Computed values

Crystal  System  Method  Remark  Result
t-HfO2:Y (P42/nmc) with 6.25% Y on the cation sublattice and 1.56% charge-compensating V_O on the O sublattice  film constrained in plane to the (001) net of the polar phase, biaxially strained by +3%, own lowest-energy orientation, alloy modeled by one Hf30Y2O63 SQS  r2SCAN+rVV10  the tetragonal cell is distorted, and is tetragonal only on average  average Born effective charge of Y 3.93 e; average Born effective charge of Hf 5.11 e; average Born effective charge of O -2.56 e
oxygen-deficient monoclinic ZrO2 (P21/c) with Y at a cation fraction of 6.25%, compensating vacancies at 1.56% of the oxygen positions and plane-by-plane dopant filling of contiguous cation planes normal to the polar cell's b axis  fully relaxed Zr30Y2O63 supercell  r2SCAN+rVV10  -  average Born effective charge of Y 3.93 e; average Born effective charge of Zr 5.27 e; average Born effective charge of O -2.63 e